Computed values

Octylphosphonic acid adsorbed on amorphous HfO2 with 6.7×10¹⁴ OH/cm² (simulation cell cross-section 2.39 nm²) was studied in r2SCAN+rVV10 (remark: one patch of a glass that a learned potential made), where its minimum O(molecule)–Hf(surface) distance equals 2.15 Å, its minimum H(molecule)–O(surface) distance equals 1.46 Å, its maximum O-H bond elongation upon adsorption equals 9 % and its Q_Bader(adsorbate) equals -0.06 e.